With hybrid DFT (HSE06), we obtain for trigonal SrAlInGe₂O₈ (P3) a theoretical VBM–CBM gap of 4.46 eV. With DFT (PBEsol), we obtain for tetragonal Ru₂RhNi₂Al₅ (P4mm) a near-Fermi-level density of states (DOS, window half-width ≈ 0.4 eV) of 0.464 states/eV per atom. With MACE-MPA-0 (machine-learned potential), we obtain for Sc substituting for Hf in HfCo4Ga3 (P4/mmm) (1 in 4) a substitutional energy of 0.04 eV. With N12, we obtain for cubic TiTaW₂ (F-43m) (remark: doubtful: it includes the strain energy of another functional's geometry) a formation energy from the elements of -0.03 eV atom⁻¹. Calculations on triclinic Ga₂AlAsSb₂ (P1) with PET-OMAD-S (machine-learned potential) yield a cell volume per atom of 26.6 A^3/atom. With DFT (PBEsol), we obtain for rhombohedral Cd₂In₂O₅(11-20) (R3m) (5.3 Å thick) an EA of 4.90 eV. Calculations on Ge2Sb4STe7 (Pm) with DFT (PBEsol) (remark: doubtful: the gap is so narrow that the bands may be inverted) yield an electron effective mass m* of 0.17 m_e. Calculations on substitutional Se on the N site in rhombohedral beta-CuCNS (1/13 substitution) with hybrid DFT (HSE06) yield a theoretical maximum bandgap in the neighbourhood of the Fermi energy of 1.354 eV, a net magnetic moment of the simulation cell (spin only) of 1 Bohr magnetons and a maximum atom-resolved spin moment of 0.351 Bohr magnetons. In the lab, CuCNS (β, R3m) shows an optical gap of 3.6 eV (p-type, absorption edge at 345 nm, diffuse reflectance). Calculations on tetragonal Co₄Pt₅Zn(110) (P4/mmm) (5.7 Å thick) with r2SCAN+rVV10 yield a net magnetic moment μ of 1.03 μ_B/atom. With DFT (r2SCAN), we obtain for tetragonal Ba₂Au (I4₁/amd) a near-Fermi-level density of states (DOS, window half-width ≈ 0.4 eV) of 0.879 states/eV per atom. With HSE12, we obtain for the (10-10) surface of HfCuZn (P-62m) (11.7 Å film) a near-Fermi-level density of states (DOS, window half-width ≈ 0.2 eV) of 0.458 states/eV per atom. Calculations on orthorhombic Zr₄Ti₂NbBi (Amm2) with PET-OMat-S (machine-learned potential) yield a bulk modulus K of 93 GPa. With DFT (PBEsol), we obtain for tetragonal NbNi₂Zn₃(101) (P4/mmm) (10.9 Å thick) a WF of 4.57 eV. Calculations on monoclinic MoRu₆(100) (C2/m) (8.4 Å thick) with optB88-vdW yield a near-Fermi-level density of states (DOS, window half-width ≈ 0.2 eV) of 1.123 states/eV per atom. Calculations on the (10-10) surface of Pb2CdSe3 (P-3m1) (7.3 Å film) with PET-OMat-S (machine-learned potential) yield a surface energy γ of 0.28 J/m2. Calculations on substitutional S on the As site (next to 1 Al and 3 Ga) in triclinic Ga₂Al₂N₃As (P1) (1/4 substitution) with r2SCAN+D3(BJ)-ATM yield a near-Fermi-level density of states (DOS, window half-width ≈ 0.4 eV) of 0.081 states/eV per atom.